First-principles data

Crystal; Space group; Case; Method; Result
BaAu2GeSe2S2; C2; -; r2SCAN+rVV10; "energy above the convex hull 29 meV/atom; crystal binding energy relative to isolated atoms 4.00 eV per atom; D_calc 6.58 g cm⁻³; formation energy with SOC -0.802 eV per atom"
I2 Na2 Rb2 S1; I4/mmm, #139; -; r2SCAN+rVV10; cell volume per atom 37.5 A^3/atom
Pd1 Sb1 Sr2; P21/m, #11; 121Sb Mössbauer spectrum; r2SCAN+rVV10; "isomer shift at Sb nuclei (InSb standard) 1.43 mm/s; Sb quadrupole interaction eQV_zz 3.25 mm/s; electric field gradient Vzz at Sb -7.40 ×10²¹ V/m²; (Vxx − Vyy)/Vzz at the Sb site 0.12"
TlAsTe2; R3m; -; r2SCAN+rVV10; energy separation ΔE to the next valence band 0.23 eV
potassium hexaiodotellurate (K2TeI6); P21/c, #14; -; r2SCAN+rVV10; "mean Bader atomic volume of potassium 23.0 Å^3; mean Bader atomic volume of tellurium 23.1 Å^3; mean Bader atomic volume of iodine 50.1 Å^3"
C12H15Cl2CoN4O; P-1, #2; -; r2SCAN+rVV10; "Co 3d PDOS per atom integrated over occupied states 7.4; VBM-referenced center of mass of the occupied Co 3d partial DOS -1.14 eV; C 2p PDOS per atom integrated over occupied states 2.8; VBM-referenced center of mass of the occupied C 2p partial DOS -5.01 eV; O 2p PDOS per atom integrated over occupied states 5.0; VBM-referenced center of mass of the occupied O 2p partial DOS -3.21 eV"
Ge(SO4)2; R3; -; r²SCAN; "pressure coefficient of the band gap dE_g/dP 138 meV/GPa; calculated hydrostatic deformation potential of the gap (dE_g/dlnV) -9.14 eV; calculated volume deformation potential of the minimum direct band gap -9.20 eV; bulk modulus B 66.1 GPa"
La2 Mg3 Pd2; C2/m, #12; -; r²SCAN; "La 5d PDOS at EF (states/eV/La atom) 1.17; La 4f PDOS at EF (states/eV/La atom) 0.10; Pd 4d PDOS at EF (states/eV/Pd atom) 0.13"